Calculations on TbH4 (I4/mmm) with r²SCAN yield a density of 7.08 g/cm³, an energy above competing phases of 381 meV/atom and a states at Fermi level of 0.18 per eV per atom.
Calculations on zircon-type LuPO₄ (No. 141) with r²SCAN+D4 yield a net moment of 0.00 μB/atom.